Simulation summary

gaseous tetramethoxohafnium (Hf(OMe)4), O atom (bonded to C and Hf; one of 4 alike), isolated molecule by r2SCAN ΔSCF on r2SCAN+rVV10 geometries (remark: its lab check passed, but lacked some of these elements) -> O 1s ionization potential (IP, relative to vacuum, aligned to one experimental line) 536.89 eV, XPS chemical shift of O 1s vs. O bonded to 2 H in H$_{2}$O(g) -3.01 eV, initial-state contribution to the O 1s core-level shift relative to O bonded to 2 H in gas-phase H$_{2}$O -0.75 eV, final-state relaxation contribution to the O 1s chemical shift from oxygen bonded to 2 hydrogen atoms in the free H$_{2}$O molecule -2.26 eV
aqueous Si(OH)$_{3}$-CH$_{2}$SiH$_{3}$ + H$_{3}$O⁺ acid hydrolysis reaction (Si–C cleavage, cluster model of SiC or SiCO), 3 extra explicit H2O, [etchant] = 1 M, direct, adduct-free alternative to the lowest pathway found by PBE0-D3(BJ)/SMD//B3LYP-D4 (remark: this method missed its lab check; probably too high, as the hydronium must stay beside the bond) -> Gibbs free energy barrier at 25 °C (largest rise from the reactants or any preceding minimum) 153.4 kJ mol⁻¹
amorphous TiO$_{2}$ surface with an OH density of 4.1 nm⁻², (cyclopentadienyl)trimethoxohafnium adsorbed, cell footprint 1.46 nm² by r2SCAN+rVV10 (remark: one patch of a glass that a learned potential made) -> μ$_{cell}$(after adsorption) − μ$_{cell}$(before adsorption), positive for the positive end outward 0.68 e Å, shift in the adsorption energy due to zero-point vibrations 0.16 eV, adsorption entropy from harmonic vibrational frequencies at 250 °C and 1 bar -306 J/(mol K)
the gas-phase reaction SnEtCl3 → SnCl3 + Et by PBE0-D3(BJ) -> initial-state Sn-C bond length for the ligand that is lost 2.131 Å, total Mayer-Wiberg bond order to the leaving ligand 0.84, k$_{rel}$ (relaxed force constant) of the bond undergoing dissociation 208 N/m, Bader charge of the leaving ligand in the reactant -0.20 e, electronic dissociation energy to frozen fragments 298 kJ mol⁻¹
gas-phase dissociative electron attachment e⁻ + AuMe(C2H4) → AuMe⁻ + C2H4 by B2GP-PLYP-D3(BJ)//ωB97X-D3(BJ) (remark: not checked against measurements) -> thermochemical threshold E$_{th}$(0 K) 0.67 eV
vacuum-separated ZrO$_{2}$ (010) slab containing 6 cation planes and constructed from the non-centrosymmetric orthorhombic structure (space group Pca2_1), polarization axis c, lattice free to relax in plane, areas based on the as-cleaved geometry, adsorbate-free by one-shot HSE06 on r2SCAN+rVV10 orbitals and geometries (remark: not checked against measurements; the k-mesh can miss a band edge) -> mean IE of the two faces 8.18 eV, EA (average of both surfaces) 2.96 eV, computed E$_{g}$ (counting any surface states) 5.23 eV
the gas-phase abstraction Ni(dmap)2 + OH → Ni(CH3N(CH3)CH2CH(CH2)O)(dmap) + H2O, dmap: 1-dimethylamino-2-propoxide by transition-state theory with Eckart tunneling on r2SCAN-D4//ωB97X-D3(BJ) (remark: not checked against measurements; overstated, as the saddle lies below the reactants) -> log10 of the high-pressure-limit rate constant (cm³ molecule⁻¹ s⁻¹) at 100 °C -9.3, log10 of the high-pressure-limit rate constant (cm³ molecule⁻¹ s⁻¹) at 200 °C -9.3, log10 of the high-pressure-limit rate constant (cm³ molecule⁻¹ s⁻¹) at 300 °C -9.6, log10 of the high-pressure-limit rate constant (cm³ molecule⁻¹ s⁻¹) at 400 °C -10.0
gaseous SnS, name: tin monosulfide by binary-encounter-Bethe (BEB) theory on Hartree-Fock orbitals with an ωB97M-V threshold -> peak electron-impact total ionization cross section (TICS) 9.15 Å²